Simulation summary

crystal & space group & case & method & remark & Si-29 contact hyperfine constant [MHz] & b(²⁹Si) (A∥ = a + 2b) [MHz] \\
\hline
4H-silicon carbide & - & scandium incorporated on the silicon sublattice adjacent to an interstitial fluorine atom, 4H polytype, charge -1, spin 1/2, on the quasi-cubic site of Si, about C1 symmetry, nucleus: Si with 4 C at 1.87 to 1.91 Å, 1.89 Å from the atom with the most spin & HSE06 hybrid DFT & this charge is never the stable one; the isotropic part lacks core polarization & 27.2 & 0.72 \\
diamond cubic Si & Fd-3m & As on Si's site next to S on Si's site, charge 0, spin 1/2, about Cs symmetry, nucleus: Si with 1 S at 2.30 Å and 3 Si at 2.33 to 2.35 Å, with the most spin, mean of 2 alike & HSE06 hybrid DFT & the cell is far too small for this state; the isotropic part lacks core polarization & -34.1 & -9.51 \\
beta-silicon nitride & P6_3/m, no. 176 & aluminum incorporated on the silicon sublattice adjacent to magnesium incorporated on the silicon sublattice, charge 0, spin 1/2, about C1 symmetry, nucleus: Si with 4 N at 1.72 to 1.74 Å, 1.73 Å from the atom with the most spin, mean of 2 alike & PBEsol on HSE06 geometries & the isotropic part lacks core polarization & 14.0 & 0.07 \\
zirconium orthosilicate (ZrSiO4) & I4_1/amd, no. 141 & phosphorus incorporated on the silicon sublattice adjacent to yttrium incorporated on the zirconium sublattice, charge +1, spin 1/2, about Cs symmetry, nucleus: Si with 4 O at 1.59 to 1.69 Å, 1.69 Å from the atom with the most spin & DD-PBE0 on HSE06 geometries & the isotropic part lacks core polarization & 28.0 & 1.06 \\
alpha-quartz SiO2 & P3221 & B on Si's site next to Zr on Si's site, charge 0, spin 1/2, about C1 symmetry, nucleus: Si with 4 O at 1.60 to 1.62 Å, 3.32 Å from the atom with the most spin & DD-PBE0 on HSE06 geometries & the isotropic part lacks core polarization & 0.50 & -0.32 \\
α-aluminum oxide & - & germanium incorporated on the aluminum sublattice adjacent to silicon incorporated on the aluminum sublattice, charge +1, spin 1/2, about C1 symmetry, nucleus: Si with 6 O at 1.73 to 1.88 Å, part of the defect, 3.69 Å from the atom with the most spin & PBEsol on HSE06 geometries & this charge is never the stable one; the isotropic part lacks core polarization & -18.8 & -0.73 \\
HfZrO4 & Pc & Si on Hf's site next to interstitial H, polar orthorhombic phase, Hf and Zr in alternate (001) planes, charge 0, spin 1/2, about C1 symmetry, nucleus: Si with 3 O at 1.64 to 1.66 Å, part of the defect and with the most spin & HSE06 hybrid DFT & this charge is never the stable one; the isotropic part lacks core polarization & -1087 & -56.5 \\
hafnon (hafnium orthosilicate) & - & boron incorporated on the silicon sublattice adjacent to titanium incorporated on the hafnium sublattice, charge 0, spin 1/2, about Cs symmetry, nucleus: Si with 4 O at 1.61 to 1.63 Å, 3.87 Å from the atom with the most spin & DD-PBE0 on HSE06 geometries & a lower, rearranged state exists; the isotropic part lacks core polarization & 1.44 & -0.24 \\
monoclinic ZrO2 & P21/c & Hf on Zr's site next to Si on Zr's site, charge -1, spin 1/2, about C1 symmetry, nucleus: Si with 3 O at 1.66 to 1.69 Å, part of the defect and with the most spin & PBEsol on HSE06 geometries & the isotropic part lacks core polarization & -1505 & -53.7 \\
hexagonal lanthana & P-3m1, no. 164 & nitrogen incorporated on the oxygen sublattice adjacent to silicon incorporated on the lanthanum sublattice, charge -1, spin 1/2, on the O site with 4 La at a mean 2.39 Å, about C1 symmetry, nucleus: Si with 3 O at 1.67 to 1.71 Å, 1 N at 1.70 Å and 1 La at 3.16 Å, part of the defect, 3.92 Å from the atom with the most spin & r2SCAN on HSE06 geometries & this charge is never the stable one; the cell is far too small for this state; the isotropic part lacks core polarization & -13.9 & -0.43 \\
sinoite (disilicon dinitride oxide) & - & chromium incorporated on the silicon sublattice, charge -2, spin 2, about C1 symmetry, nucleus: Si with 1 O at 1.63 Å and 3 N at 1.64 to 1.74 Å, 3.04 Å from the atom with the most spin & PBEsol on HSE06 geometries & the isotropic part lacks core polarization & -11.0 & -0.59 \\